Simulation summary

According to DFT-PBEsol, WGe (001) in P2$_{1}$3 (12.5 Å thin film) (remark: doubtful: it includes the strain energy of another functional's geometry) has a surface energy per unit area of 2.01 J/m2. According to DFT-PBE, Cu$_{3}$AgCo (010) in Imm2 (3.7 Å thin film) has a surface energy per unit area of 1.40 J/m2.